Sr$_2$TiNbO$_6$ [P4/mmm], (110) in-plane biaxial strain of -1.2% by WC -> density of states within about 0.2 eV of the Fermi energy 0.204 states/eV per atom, E$_{strained}$ − E$_{unstrained}$ 4.828 meV/atom, average in-plane stress (tensile positive) -5.308 GPa
Hg$_3$V$_5$O$_{14}$ [P31m] by PBE+U -> formation energy from the elements -1.81 eV atom⁻¹